First-principles data

| Formula | Method | Remark | Upper limit of log10 k∞ (k∞ in s⁻¹) at 200 °C | Upper limit of log10 k∞ (k∞ in s⁻¹) at 300 °C | Upper limit of log10 k∞ (k∞ in s⁻¹) at 400 °C |
|---|---|---|---|---|---|
| gas-phase reaction SiMe3(SMe) → SiMe3 + SMe | a collision-limit estimate on ωB97M(2)//PBE0-D3(BJ) | not checked against measurements | -23.3 | -16.0 | -10.9 |
| gas-phase reaction WCl(OH)5 → W(OH)5 + Cl | a collision-limit estimate on r2SCAN-D4//PBE0-D3(BJ) | not checked against measurements | -17.1 | -11.2 | -7.0 |
| gas-phase reaction RhCp(C2H4)2 → Rh(C2H4)2 + Cp | a collision-limit estimate on ωB97M(2)//PBE0-D3(BJ) | not checked against measurements; far from the other functionals | -22.6 | -15.2 | -10.0 |
| gas-phase reaction HfCp2(NEt2)2 → HfCp2(NEt2) + NEt2 | a collision-limit estimate on PBE0-D3(BJ) | not checked against measurements | -10.2 | -4.8 | -1.0 |
| gas-phase reaction ReCp(CO)2(N2) → ReCp(CO)(N2) + CO | a collision-limit estimate on CCSD(T)//PBE0-D3(BJ) | not checked against measurements; a ground state's spin is unsure | -11.4 | -6.2 | -2.5 |
| the gas-phase reaction Sn(NMe2)(OiPr)3 → Sn(OiPr)3 + NMe2 | a collision-limit estimate on ωB97M(2)//PBE0-D3(BJ) | not checked against measurements | -8.5 | -3.6 | -0.2 |
| gas-phase reaction WF6(PMe3) → WF6 + PMe3 | a collision-limit estimate on ωB97M(2)//PBE0-D3(BJ) | not checked against measurements | 11.0 | 12.1 | 12.9 |
| the gas-phase reaction ZrCp2(OH)2 → ZrCp2(OH) + OH | a collision-limit estimate on r2SCAN-D4//PBE0-D3(BJ) | not checked against measurements | -29.0 | -20.7 | -14.9 |
| gas-phase reaction Hf(OMe)4 → Hf(OMe)3 + OMe | a collision-limit estimate on ωB97M-V//PBE0-D3(BJ) | not checked against measurements | -32.2 | -22.8 | -16.2 |
| gas-phase reaction WCl(NMe2)5 → W(NMe2)5 + Cl | a collision-limit estimate on ωB97M-V//PBE0-D3(BJ) | not checked against measurements; the functionals disagree widely | -19.3 | -13.0 | -8.6 |
| gas-phase reaction SnCl4(NMe3) → SnCl4 + NMe3 | a collision-limit estimate on ωB97M-V//PBE0-D3(BJ) | not checked against measurements | 10.3 | 11.7 | 12.7 |
| gas-phase reaction HfCl(OH)3 → HfCl(OH)2 + OH | a collision-limit estimate on r2SCAN-D4//PBE0-D3(BJ) | not checked against measurements | -41.0 | -30.9 | -23.8 |